DFT results

Within DFT (r2SCAN), Ba₂SbTe [C2/m] is found to have a volume per atom of 42.2 Å³ per atom. RbTlO₂ [I4̄2d] was studied in DFT (r2SCAN), where its volume per atom equals 20.1 Å³ per atom. Within DFT (r2SCAN), Sm₁₂Sc₁₄Pt₇ [Fm3̄] is found to have a volume per atom of 24.8 Å³ per atom. Within DFT-PBE, Ta2Ru5SnB2 [P4/mbm] is found to have a volume per atom of 13.6 Å³ per atom. CsSrFe4As4 [P4/mmm] was studied in r²SCAN+rVV10, where its volume per atom equals 21.6 Å³ per atom. Within DFT (r2SCAN), Mn₂GaAl [P4/mmm] is found to have a volume per atom of 14.0 Å³ per atom. Within r²SCAN+D4, HSBr [P2₁] is found to have a volume per atom of 20.6 Å³ per atom. NiIrZnGa [R3m] was studied in DFT (r2SCAN), where its volume per atom equals 12.8 Å³ per atom.